Computed values

Formula	Space group	Theory	E$_g$^dir − E$_g$ (DD-r2SCANH) [eV]
RbCs$_2$Cl$_3$	Immm	DD-r2SCANH with spin-orbit coupling	0.05
BaCa2As2	P-3m1	DD-r2SCANH with spin-orbit coupling	0.17
CdNa$_2$Se$_2$	P-3m1	DD-r2SCANH with spin-orbit coupling	0.00
Ag3Cu2Au3S4	R-3m	DD-r2SCANH with spin-orbit coupling	0.04
PdPbCl$_6$	R-3m	DD-r2SCANH with spin-orbit coupling	0.00
TlSrPbTaO6	R3	DD-r2SCANH with spin-orbit coupling	0.29
Rb$_2$O$_2$	Immm	DD-r2SCANH with spin-orbit coupling	0.08
Sr$_3$KGeCl$_3$	Pm-3m	DD-r2SCANH with spin-orbit coupling	0.00